First-principles data

## P21/c Hf₀.₅Zr₀.₅O₂ with 3.12% of the cations replaced by Sr, charge-balanced by O vacancies at 1.56% site concentration, polar-phase (001) in-plane lattice, ε_∥ = -1%, this phase in its lowest-energy epitaxial orientation, single quasirandom Zr₁₆Hf₁₅SrO₆₃ supercell
r2SCAN results
remark: not checked against measurements
average clamped static dielectric constant: 18.5
ε_⊥ at constant strain (long axis ∥ film normal, twofold axis in the film plane): 15.9
average high-frequency dielectric constant ε_∞: 4.68
smallest principal component of the clamped static dielectric tensor: 15.5
intermediate principal static dielectric constant at constant strain: 19.9
largest eigenvalue of the static dielectric tensor at fixed strain: 20.2

## two-atom system of uncharged Mn and Co in free space, lowest-energy state found, separate α and β spatial orbitals
scalar-relativistic ωB97M-V results
remark: unlike r2SCAN's
net number of unpaired electrons at 0.25 Å: 2

## gas-phase dissociative electron attachment e⁻ + Htriaz → (CH3)2CHNN⁻ (as loosely held pieces) + NHiPr, parent molecule: 1,3-diisopropyltriazene
r2SCAN-D4//ωB97X-D3(BJ) results
remark: not checked against measurements
E_th (thermochemical, 0 K): 1.23 eV

## 0.463 at.% Bi-substituted Si (Fd-3m, impurity density 2.3×10²⁰ cm⁻³), periodically doped with neutral impurities, r2SCAN cell parameters from before doping, excluding SOC
r2SCAN results
remark: not checked against measurements
number of conduction-band electrons per donor: 1

## reaction S(NH₂)₂(g) + e⁻ → H₂NS⁺(g) + NH₂(g) + 2e⁻
r2SCAN-D4//ωB97X-D3(BJ) results
remark: not checked against measurements
E_th (thermochemical, 0 K): 11.25 eV

## the reaction cyclo[CH(O)CHCHCHCHCH]* → C6H6* + O* on Ru(0001)
rev-vdW-DF2 results
remark: not checked against measurements
reaction energy relative to isolated adsorbed species, without coadsorbate interactions: -1.35 eV

## an isolated pair of neutral As and Rb atoms, lowest electronic state found
scalar-relativistic r2SCAN results
highest occupied molecular orbital energy at a separation of 2.2 Å: -3.66 eV
highest occupied molecular orbital energy at a separation of 2.4 Å: -3.23 eV
highest occupied molecular orbital energy at a separation of 2.6 Å: -3.01 eV
highest occupied molecular orbital energy at a separation of 2.8 Å: -2.82 eV

## wurtzite AlN with 33.3% Y on the cation sublattice, (0001) film, -1% biaxial strain, one Al₃₂Y₁₆N₄₈ SQS
PBEsol results
remark: not checked against measurements
longitudinal sound velocity v_33^D: 7.84 km s⁻¹

## amorphous InGaZnO_x (In/Ga/Zn molar ratio 3/1/1), O atom (bonded to 1 Ga and 2 Zn; 2.71 Å from the defect) at an O vacancy holding two H (charge 0; as two H on metals; the missing O was bonded to 1 In and 3 Zn; nearest metals Zn at 1.9 Å, Zn at 2.1 Å, In at 2.1 Å, Zn at 2.8 Å and Zn at 3.3 Å)
r2SCAN results
remark: such values missed their lab check; a learned potential made the glass; the sign means little, as η is near 1
¹⁷O quadrupolar coupling constant C_Q: 4.29 MHz
asymmetry parameter of the nuclear quadrupole interaction: 0.98

## Al₅Mo (R3̄c)
RPBE + defect scattering theory results
remark: not checked against measurements
dilute-limit residual resistivity increase per at.% of excess Al, off-stoichiometry accommodated by Al antisites on the Mo sublattice: 68.7 micro-ohm cm

## thermal ALD cycle for Al₃Ti on the Al-terminated (110) face of Al₃Ti with Ti(CH₃)Cl₃ in the first half-cycle and AlH₃(N(CH₃)₃) in the second, doses: 10 Pa for 2 s then 100 Pa for 10 s, with 5 s purges
a mean-field microkinetic model on r2SCAN+rVV10//rev-vdW-DF2 (worse than guessing on published processes) results
remark: this model missed its lab check; the model has no sink for the precursor's carbon, so any that stays limits growth; some by-products' volatility is assumed; saturation is unsure, as dense layers rebuild the surface; the cycles deposit an excess of the co-reactant's metal, off the film's composition, with solid AlN favoured; the amount may depend on the film's assumed reach; the co-reactant alone keeps depositing its own metal
net growth per cycle of aluminum at a deposition temperature of 300 °C: 1.1e+07 atoms/nm²
net growth per cycle of titanium at a deposition temperature of 300 °C: 5.5 atoms/nm²
net growth per cycle of aluminum at a deposition temperature of 400 °C: 870000 atoms/nm²
net growth per cycle of titanium at a deposition temperature of 400 °C: 7.7 atoms/nm²

## beta-silicon nitride, N_Si, charge -1, C1 symmetry, local vibrational mode: the 2nd highest of 2 found about its light atoms, mostly of atoms other than the defect's N, in a phonon gap
r2SCAN results
remark: its lab check passed, but had no case like this; the defect has a further local mode, which wasn't calculated
harmonic frequency ω: 801 cm⁻¹
harmonic wavenumber after ¹⁴N → ¹⁵N isotopic substitution at the defect N atom: 799 cm⁻¹
harmonic vibrational wavenumber after ¹⁴N → ¹⁵N isotopic substitution of one N atom 1.37 Å from the defect's N: 789 cm⁻¹